DFT results

t-ZrO2 (001) slab in vacuum (P42/nmc, 2 cation layers), 2 O removed from each face of the 26 Å² slab cell with 2 F added for each one, indexed using cell edges of 3.6, 3.6 and 5.2 Å
functional: r2SCAN+rVV10
remark: not checked against measurements; the film left that phase as it relaxed, and what it became depends on the search
excess stress per surface in the direction of the 5.08 Å cell edge (positive values tensile): -2.22 N/m
excess stress per surface transverse to the 5.08 Å cell edge (positive values tensile): 0.48 N/m
magnitude of the excess shear stress per face along the 5.08 Å cell edge: 0.01 N/m